| formula | space group | system | method | remark | result |
|---|---|---|---|---|---|
| 2H-Si | - | +2.4% uniaxial strain along [1-100], other dimensions held | SCC-DFTB (tight binding) | - | lowest zone-center optical phonon frequency (negative if imaginary) 126.0 cm-1 |
| NbSi3C2Ge2 | Amm2, orthorhombic | - | GFN1-xTB (tight binding) | doubtful: it relaxed to a cell whose proportions differ from the given one's by over 8% | lowest zone-center optical phonon frequency (negative if imaginary) 39.40 cm-1 |
| W4Se7Te | P3m1, trigonal | -3.6% biaxial strain in the (0001) plane | GFN1-xTB (tight binding) | - | lowest zone-center optical phonon frequency (negative if imaginary) 19.01 cm-1 |
| Ti | P6/mmm, hexagonal | +1.6% biaxial strain in the (11-20) plane, other dimensions held | MACE-MPA-0 (machine-learned potential) | - | lowest zone-center optical phonon frequency (negative if imaginary) 83.95 cm-1 |
| Al5PAs4 | R3m, rhombohedral | +0.5% biaxial strain in the (0001) plane | GGA-PBEsol | - | lowest zone-center optical phonon frequency (negative if imaginary) 51.76 cm-1; average high-frequency dielectric constant 9.327; static refractive index n(0) averaged over directions 3.054 |
| LiGaSiO4 | C2/m, monoclinic | - | MACE-MPA-0 (machine-learned potential) | - | lowest zone-center optical phonon frequency (negative if imaginary) 101.4 cm-1 |
| CuInGaO4 | Imma, orthorhombic | - | MACE-MPA-0 (machine-learned potential) | - | lowest zone-center optical phonon frequency (negative if imaginary) 65.09 cm-1 |
| 6H-CdI2 | P-3m1, trigonal | +3% biaxial strain in the (0001) plane | PBE+D3(BJ) | - | lowest zone-center optical phonon frequency (negative if imaginary) 13.53 cm-1 |
| InScNP | P3m1, trigonal | +2.25% biaxial strain in the (0001) plane, other dimensions held | PET-OMAD-S (machine-learned potential) | - | lowest zone-center optical phonon frequency (negative if imaginary) 96.00 cm-1 |
| Mg3Al2SnO8 | Cm, monoclinic | - | MACE-MPA-0 (machine-learned potential) | - | lowest zone-center optical phonon frequency (negative if imaginary) 124.1 cm-1 |
| GeSe | - | nanosheet, +3% biaxial strain in its plane | GGA-PBEsol | - | lowest zone-center optical phonon frequency (negative if imaginary) 70.18 cm-1 |
| SnGeSi14 | P-42m, tetragonal | - | GGA-PBEsol | - | lowest zone-center optical phonon frequency (negative if imaginary) 81.55 cm-1 |
| wurtzite-derived β-CuGaO2 | - | -0.5% biaxial strain in the (100) plane | GGA-PBEsol | - | lowest zone-center optical phonon frequency (negative if imaginary) 58.99 cm-1 |
| ZnAl2O4 | - | nanosheet | GGA-PBE | - | lowest zone-center optical phonon frequency (negative if imaginary) 73.90 cm-1 |
| ScLu2AlO6 | P-6m2, hexagonal | - | MACE-MPA-0+D3(BJ) (machine-learned potential) | - | lowest zone-center optical phonon frequency (negative if imaginary) 73.63 cm-1 |
| Sn2GeSiO8 | Cmmm, orthorhombic | +2.4% uniaxial strain along [001], other dimensions held | GGA-PBEsol | - | lowest zone-center optical phonon frequency (negative if imaginary) 121.0 cm-1 |